First-principles data

When Li2TaNbN2Cl2 in P-6m2 (1 + 1 superlattice) is calculated with r²SCAN+rVV10 (remark: doubtful: it includes the strain energy of another functional's geometry), the E_f is -1.09 eV per atom.
We ran PBEsol+D3(BJ) on a nanosheet of InSbTe3 (remark: doubtful: it includes the strain energy of another functional's geometry) and found that its E_f is -0.01 eV per atom.
We ran DFT (PBE) on orthorhombic CoPdSi2 in Pmc2_1 and found that its E_f is -0.55 eV per atom.
When tetragonal FeRuTaSc in P4mm is calculated with DFT-LDA (remark: doubtful: it includes the strain energy of another functional's geometry), the E_f is -0.45 eV per atom.